First-principles data

## gallium vacancy near the heterointerface of pseudomorphic Al₀.₂₅Ga₀.₇₅N grown on GaN(0001), 6.2 Å deep in GaN from interface 1, the Ga-polar (0001) face of GaN in contact with Al₀.₂₅Ga₀.₇₅N, 4-fold N coordinated
HISS results
remark: one site in one model; a metastable level in HSE06; a broken-symmetry spin state; the same calculation in HSE06 missed its lab check
trap energy ET − EV for the +1/0 transition, with respect to the GaN valence band: 1.35 eV

## N-vacancy defect near the interface between Al₂SiO₅ and GaN(0001), d = 1.5 Å from interface 1 into GaN, (0001) Ga-face of GaN abutting Al₂SiO₅, NN: 4 Ga
TASK results
remark: one site in one model; the defect moves or rebonds away from this site; includes a wider rearrangement of the stack; not converged with the cell's size; the same calculation in HSE06 missed its lab check
trap energy ET − EV for the +3/+1 transition, with respect to the GaN valence band: 2.12 eV

## near-interface Ga dangling bond (N3 backbonds) + NH₂, SiO₂ on polar GaN, 0.7 Å deep in GaN, interface 1, Ga-face (0001) GaN/SiO₂
HSE06 results
remark: one site in one model; a metastable level; a lower structure may be missing; the passivant also bonds to other atoms; its depth differs with its charge; this method missed its lab check
trap energy ET − EV for the +2/+1 transition, with respect to the GaN valence band: 1.06 eV
trap energy ET − EV for the +1/0 transition, with respect to the GaN valence band: 0.37 eV

## near-interface Ga dangling bond (N3 backbonds) + SH, Si₃N₄ on polar GaN, 0.6 Å deep in GaN, interface 1, Ga-face (0001) GaN/Si₃N₄
HISS results
remark: one site in one model; a metastable level in HSE06; a lower structure may be missing; the passivant also bonds to other atoms; a nearby site is lower; a lower state of another sort isn't counted; its depth differs with its charge; the same calculation in HSE06 missed its lab check
trap energy ET − EV for the +2/+1 transition, with respect to the GaN valence band: 1.51 eV